Relaxed structures from a DFT study of Mo on Ti's site at the top of the slip by 1/3[-12-10] on (10-10) in Ti (P63/mmc)

They can include metastable forms and reference structures, such as a clean host or a free molecule. Learned potentials proposed many of the starting structures, and made any amorphous part.

A guest at one site (MoTi143, net moment 1.6 μB), relaxed in r2SCAN with the slip held:
144
Lattice="5.8718 -9.2776 0 5.8718 9.2776 0 0.4404 0 23.0666" pbc="T T T"
Ti 5.87 -5.799 0.784
Ti 2.935 -1.158 0.777
Ti 5.875 -1.161 0.78
Ti 8.807 -1.161 0.777
Ti 2.936 3.479 0.781
Ti 5.868 3.479 0.786
Ti 8.806 3.479 0.779
Ti 5.875 8.119 0.78
Ti 4.402 -3.475 1.648
Ti 7.34 1.16 1.65
Ti 10.274 1.156 1.648
Ti 7.34 5.798 1.65
Ti 7.343 -3.484 1.655
Ti 1.471 1.165 1.655
Ti 4.402 1.16 1.651
Ti 4.402 5.798 1.651
Ti 4.395 -5.799 3.313
Ti 7.337 -5.799 3.345
Ti 1.478 -1.159 3.322
Ti 4.409 -1.15 3.325
Ti 7.35 -1.16 3.322
Ti 10.281 -1.169 3.325
Ti 4.388 3.479 3.331
Ti 7.336 3.479 3.328
Ti 5.866 -8.118 4.2
Ti 2.945 -3.474 4.214
Ti 5.866 -3.479 4.2
Ti 8.801 -3.488 4.226
Ti 2.929 1.168 4.226
Ti 5.875 1.166 4.208
Ti 8.816 1.154 4.214
Ti 5.875 5.793 4.208
Ti 5.848 -5.799 5.837
Ti 5.896 -1.177 5.835
Ti 8.774 3.479 5.846
Ti 5.896 8.136 5.835
Ti 2.955 -1.162 5.861
Ti 8.827 -1.157 5.861
Ti 2.946 3.479 5.911
Ti 5.832 3.479 5.872
Ti 4.403 -3.5 6.797
Ti 7.33 -3.511 6.805
Ti 4.43 1.127 6.775
Ti 1.459 1.191 6.805
Ti 7.324 1.158 6.76
Ti 10.275 1.181 6.797
Ti 4.43 5.831 6.775
Ti 7.324 5.8 6.76
Mo 6.952 -5.799 8.283
Ti 1.574 -1.155 8.31
Ti 7.446 -1.164 8.31
Ti 7.333 3.479 8.327
Ti 4.366 -5.799 8.391
Ti 4.552 -1.181 8.361
Ti 10.423 -1.139 8.361
Ti 4.327 3.479 8.365
Ti 8.812 -3.443 9.288
Ti 2.94 1.123 9.288
Ti 5.909 -8.042 9.439
Ti 5.909 -3.555 9.439
Ti 2.908 -3.476 9.352
Ti 5.858 1.186 9.41
Ti 8.78 1.157 9.352
Ti 5.858 5.772 9.41
Ti 7.777 -5.799 10.834
Ti 1.877 -1.16 10.966
Ti 7.749 -1.159 10.966
Ti 10.706 -1.183 11.034
Ti 4.834 -1.137 11.034
Ti 7.785 3.479 10.978
Ti 4.875 -5.799 11.061
Ti 4.895 3.479 11.074
Ti 3.374 -3.482 12.03
Ti 9.227 -3.503 11.986
Ti 3.355 1.184 11.986
Ti 9.246 1.162 12.03
Ti 6.317 -8.116 12.084
Ti 6.317 -3.481 12.084
Ti 6.331 1.16 12.071
Ti 6.331 5.798 12.071
Ti 6.334 -5.799 13.626
Ti 3.367 -1.151 13.584
Ti 6.314 -1.157 13.62
Ti 9.238 -1.169 13.584
Ti 3.354 3.479 13.6
Ti 6.331 3.479 13.642
Ti 9.245 3.479 13.616
Ti 6.314 8.115 13.62
Ti 4.841 -3.482 14.544
Ti 7.784 -3.478 14.546
Ti 1.913 1.158 14.546
Ti 4.837 1.167 14.526
Ti 10.713 1.163 14.544
Ti 4.837 5.791 14.526
Ti 7.786 1.157 14.555
Ti 7.786 5.801 14.555
Ti 4.845 -5.799 16.187
Ti 7.783 -5.799 16.186
Ti 1.913 -1.158 16.185
Ti 4.837 -1.155 16.17
Ti 7.785 -1.162 16.185
Ti 10.709 -1.165 16.17
Ti 4.838 3.479 16.18
Ti 7.787 3.479 16.194
Ti 6.31 -8.121 17.071
Ti 3.379 -3.478 17.08
Ti 6.31 -3.476 17.071
Ti 9.25 -3.48 17.076
Ti 3.378 1.161 17.076
Ti 6.31 1.16 17.065
Ti 9.251 1.159 17.08
Ti 6.31 5.798 17.065
Ti 6.313 -5.799 18.746
Ti 3.378 -1.159 18.746
Ti 6.31 -1.158 18.743
Ti 9.25 -1.16 18.746
Ti 6.31 3.479 18.746
Ti 6.31 8.116 18.743
Ti 3.377 3.479 18.75
Ti 9.25 3.479 18.753
Ti 4.846 -3.479 19.621
Ti 7.78 -3.478 19.617
Ti 1.908 1.159 19.617
Ti 4.844 1.16 19.619
Ti 7.779 1.16 19.617
Ti 10.718 1.16 19.621
Ti 4.844 5.799 19.619
Ti 7.779 5.798 19.617
Ti 4.845 -5.799 21.304
Ti 7.779 -5.799 21.301
Ti 1.908 -1.16 21.298
Ti 4.845 -1.159 21.301
Ti 7.78 -1.159 21.298
Ti 10.717 -1.16 21.301
Ti 4.845 3.479 21.302
Ti 7.779 3.479 21.302
Ti 6.314 -8.118 22.166
Ti 3.376 -3.478 22.162
Ti 6.314 -3.479 22.166
Ti 9.247 -3.481 22.164
Ti 3.375 1.161 22.164
Ti 6.312 1.16 22.166
Ti 9.248 1.159 22.162
Ti 6.312 5.798 22.166

A guest at one site (MoTi143, net moment 0.8 μB), relaxed in r2SCAN with the slip held:
144
Lattice="5.8718 -9.2776 0 5.8718 9.2776 0 0.4404 0 23.0666" pbc="T T T"
Ti 5.873 -5.799 0.77
Ti 2.936 -1.161 0.771
Ti 5.871 -1.158 0.774
Ti 8.808 -1.159 0.776
Ti 2.936 3.48 0.771
Ti 5.871 3.477 0.774
Ti 8.808 3.478 0.776
Ti 5.873 8.118 0.77
Ti 4.406 -3.48 1.646
Ti 7.338 -3.472 1.642
Ti 1.469 1.16 1.643
Ti 4.403 1.16 1.642
Ti 10.275 1.16 1.645
Ti 4.406 5.799 1.646
Ti 7.338 5.792 1.642
Ti 7.339 1.16 1.653
Ti 4.406 -5.802 3.316
Ti 7.339 -5.792 3.305
Ti 1.467 -1.166 3.305
Ti 4.405 -1.155 3.313
Ti 7.338 -1.156 3.328
Ti 10.278 -1.156 3.316
Ti 4.405 3.474 3.313
Ti 7.338 3.475 3.328
Ti 5.882 -8.118 4.205
Ti 2.942 -3.491 4.2
Ti 5.869 -3.473 4.213
Ti 8.814 -3.467 4.2
Ti 2.923 1.16 4.204
Ti 5.863 1.16 4.22
Ti 8.812 1.16 4.222
Ti 5.869 5.792 4.213
Ti 5.875 -5.805 5.835
Ti 2.93 -1.177 5.812
Ti 2.93 3.496 5.812
Ti 5.875 8.124 5.835
Ti 5.869 -1.154 5.866
Ti 8.814 -1.157 5.861
Ti 5.869 3.474 5.866
Ti 8.814 3.476 5.861
Ti 4.411 -3.46 6.794
Ti 7.34 -3.468 6.767
Ti 1.5 1.16 6.807
Ti 4.368 1.16 6.774
Ti 7.324 1.16 6.788
Ti 10.281 1.16 6.79
Ti 4.411 5.779 6.794
Ti 7.34 5.788 6.767
Ti 4.436 -5.798 8.333
Ti 7.375 -5.777 8.294
Ti 1.503 -1.181 8.294
Ti 10.308 -1.161 8.333
Ti 7.333 -1.141 8.349
Ti 7.333 3.46 8.349
Ti 4.344 -1.128 8.393
Ti 4.344 3.447 8.393
Ti 5.886 -8.118 9.412
Ti 2.955 -3.491 9.362
Ti 5.909 -3.461 9.401
Ti 8.827 -3.467 9.362
Mo 2.843 1.16 9.435
Ti 5.813 1.16 9.443
Ti 8.837 1.16 9.393
Ti 5.909 5.78 9.401
Ti 7.772 -5.883 10.908
Ti 1.9 -1.075 10.908
Ti 4.814 -5.798 10.992
Ti 7.766 -1.187 11.004
Ti 10.686 -1.16 10.992
Ti 7.766 3.507 11.004
Ti 4.897 -1.171 11.063
Ti 4.897 3.49 11.063
Ti 3.422 1.16 11.919
Ti 3.341 -3.456 12.044
Ti 9.213 -3.502 12.044
Ti 6.31 -8.118 12.05
Ti 6.303 -3.502 12.064
Ti 6.357 1.16 12.074
Ti 9.248 1.16 12.06
Ti 6.303 5.821 12.064
Ti 6.314 -5.797 13.609
Ti 6.325 -1.164 13.628
Ti 9.248 -1.167 13.606
Ti 3.361 -1.143 13.603
Ti 3.361 3.462 13.603
Ti 6.325 3.483 13.628
Ti 9.248 3.487 13.606
Ti 6.314 8.117 13.609
Ti 4.832 -3.471 14.536
Ti 1.91 1.16 14.524
Ti 4.857 1.16 14.53
Ti 10.719 1.16 14.544
Ti 4.832 5.79 14.536
Ti 7.778 -3.482 14.551
Ti 7.79 1.16 14.564
Ti 7.778 5.802 14.551
Ti 4.841 -5.796 16.175
Ti 7.78 -5.807 16.177
Ti 1.908 -1.152 16.177
Ti 4.843 -1.157 16.177
Ti 7.785 -1.164 16.19
Ti 10.713 -1.163 16.175
Ti 4.843 3.477 16.177
Ti 7.785 3.484 16.19
Ti 6.313 -8.118 17.069
Ti 3.375 -3.476 17.075
Ti 6.309 -3.48 17.067
Ti 9.247 -3.482 17.075
Ti 3.381 1.16 17.061
Ti 6.313 1.16 17.069
Ti 9.252 1.16 17.078
Ti 6.309 5.8 17.067
Ti 6.311 -5.798 18.741
Ti 3.375 -1.156 18.741
Ti 6.311 -1.16 18.743
Ti 9.251 -1.161 18.746
Ti 3.375 3.476 18.741
Ti 6.311 3.479 18.743
Ti 9.251 3.48 18.746
Ti 6.311 8.117 18.741
Ti 4.844 -3.477 19.614
Ti 7.78 -3.478 19.613
Ti 1.908 1.16 19.609
Ti 4.845 1.16 19.612
Ti 7.78 1.16 19.615
Ti 10.718 1.16 19.616
Ti 4.844 5.797 19.614
Ti 7.78 5.798 19.613
Ti 4.844 -5.798 21.296
Ti 7.78 -5.799 21.293
Ti 1.908 -1.16 21.293
Ti 4.844 -1.158 21.295
Ti 7.78 -1.16 21.297
Ti 10.716 -1.16 21.296
Ti 4.844 3.478 21.295
Ti 7.78 3.48 21.297
Ti 6.313 -8.118 22.157
Ti 3.377 -3.48 22.158
Ti 6.312 -3.478 22.158
Ti 9.249 -3.478 22.158
Ti 3.376 1.16 22.157
Ti 6.314 1.16 22.159
Ti 9.247 1.16 22.161
Ti 6.312 5.797 22.158

A guest at one site (MoTi143), relaxed in r2SCAN with the slip held:
144
Lattice="5.8718 -9.2776 0 5.8718 9.2776 0 0.4404 0 23.0666" pbc="T T T"
Ti 5.831 -5.799 0.778
Ti 2.93 -1.153 0.773
Ti 5.878 -1.166 0.774
Ti 8.802 -1.167 0.773
Ti 2.975 3.479 0.776
Ti 5.871 3.479 0.769
Ti 8.809 3.479 0.771
Ti 5.878 8.124 0.774
Ti 4.396 -3.47 1.642
Ti 7.34 -3.507 1.611
Ti 1.468 1.188 1.611
Ti 4.412 1.152 1.64
Ti 7.34 1.159 1.639
Ti 10.267 1.151 1.642
Ti 4.412 5.806 1.64
Ti 7.34 5.799 1.639
Ti 4.394 -5.799 3.315
Ti 7.34 -5.799 3.312
Ti 4.404 -1.16 3.323
Ti 7.34 -1.171 3.301
Ti 10.276 -1.16 3.323
Ti 1.468 -1.149 3.301
Ti 4.414 3.479 3.313
Ti 7.339 3.479 3.321
Ti 5.872 -8.114 4.193
Ti 2.933 -3.476 4.205
Ti 5.872 -3.483 4.193
Ti 8.807 -3.483 4.193
Ti 2.936 1.164 4.193
Ti 5.874 1.156 4.205
Ti 8.805 1.157 4.205
Ti 5.874 5.802 4.205
Ti 5.87 -5.799 5.842
Ti 2.932 -1.156 5.84
Ti 5.876 -1.164 5.84
Ti 8.804 -1.163 5.84
Ti 2.938 3.479 5.841
Ti 5.871 3.479 5.844
Ti 8.807 3.479 5.846
Ti 5.876 8.122 5.84
Ti 4.404 -3.477 6.769
Ti 7.341 -3.483 6.772
Ti 1.469 1.164 6.772
Ti 4.403 1.157 6.77
Ti 7.34 1.159 6.776
Ti 10.276 1.158 6.769
Ti 4.403 5.801 6.77
Ti 7.34 5.799 6.776
Ti 4.404 -5.799 8.341
Ti 7.34 -5.799 8.347
Ti 1.469 -1.156 8.342
Ti 4.404 -1.16 8.342
Ti 7.341 -1.163 8.342
Ti 10.276 -1.159 8.342
Ti 4.402 3.479 8.338
Ti 7.338 3.479 8.348
Ti 5.871 -8.117 9.385
Ti 2.936 -3.479 9.386
Ti 5.871 -3.48 9.385
Ti 8.81 -3.48 9.391
Ti 2.938 1.16 9.391
Ti 5.871 1.159 9.383
Ti 8.808 1.16 9.386
Ti 5.871 5.799 9.383
Ti 4.845 -5.799 11.011
Ti 7.782 -5.799 11.02
Ti 1.908 -1.16 11.013
Ti 4.843 -1.16 11.01
Ti 7.78 -1.16 11.013
Ti 10.715 -1.159 11.01
Ti 4.842 3.479 11.006
Ti 7.783 3.479 11.02
Ti 6.312 -8.116 12.056
Ti 3.379 -3.479 12.053
Ti 6.312 -3.481 12.056
Ti 9.249 -3.481 12.06
Ti 3.377 1.161 12.06
Ti 6.309 1.161 12.051
Ti 9.25 1.16 12.053
Ti 6.309 5.797 12.051
Ti 6.311 -5.799 13.634
Ti 3.375 -1.161 13.625
Ti 6.313 -1.158 13.623
Ti 9.247 -1.158 13.625
Ti 3.378 3.479 13.634
Ti 6.306 3.479 13.628
Ti 9.254 3.479 13.628
Ti 6.313 8.117 13.623
Ti 7.78 1.162 14.548
Ti 7.78 5.796 14.548
Ti 4.849 -3.476 14.558
Ti 7.78 -3.489 14.559
Ti 1.908 1.17 14.559
Ti 4.84 1.157 14.559
Ti 10.721 1.157 14.558
Ti 4.84 5.801 14.559
Ti 4.841 -5.799 16.204
Ti 7.78 -5.799 16.222
Ti 4.844 -1.16 16.207
Ti 7.78 -1.172 16.178
Ti 10.716 -1.16 16.207
Ti 1.908 -1.148 16.178
Ti 4.848 3.479 16.205
Ti 7.78 3.479 16.198
Ti 6.315 -8.099 17.094
Ti 3.368 -3.471 17.069
Ti 6.315 -3.498 17.094
Ti 9.245 -3.498 17.094
Ti 3.373 1.179 17.094
Ti 6.321 1.152 17.069
Ti 9.24 1.151 17.069
Ti 6.321 5.806 17.069
Ti 6.329 -1.175 18.747
Ti 9.231 -1.175 18.747
Ti 3.359 -1.144 18.747
Ti 6.297 3.479 18.742
Ti 9.263 3.479 18.742
Ti 6.329 8.134 18.747
Ti 6.31 -5.799 18.833
Ti 3.379 3.479 18.835
Ti 4.814 -3.457 19.597
Ti 4.875 1.137 19.597
Ti 10.686 1.138 19.597
Ti 7.78 1.173 19.607
Ti 4.875 5.821 19.597
Ti 7.78 5.785 19.607
Ti 7.78 -3.491 19.662
Ti 1.908 1.172 19.662
Ti 4.843 -5.799 21.27
Ti 1.909 -1.157 21.283
Ti 4.845 -1.16 21.305
Ti 7.781 -1.163 21.283
Ti 10.717 -1.16 21.305
Ti 4.847 3.479 21.27
Ti 7.781 3.479 21.302
Mo 7.774 -5.799 21.575
Ti 6.31 -8.112 22.127
Ti 6.31 -3.485 22.127
Ti 9.251 -3.485 22.124
Ti 3.379 1.166 22.124
Ti 3.379 -3.486 22.162
Ti 6.309 1.166 22.162
Ti 9.251 1.166 22.162
Ti 6.309 5.792 22.162
